Computed values

Task: estimate the B3LYP-D4/C-PCM with 12 explicit outer waters result for the aqueous [Y(NH3)(H2O)7]³⁺ ion (square-antiprismatic geometry, singlet state).
Answer: ⟨r(Y–NH₃)⟩ 2.485 angstrom, mean yttrium–oxygen distance for inner-sphere water ligands 2.426 angstrom, number of H-bonds donated by the solute to the outer waters 13 and count of accepted hydrogen bonds from outer-sphere water 4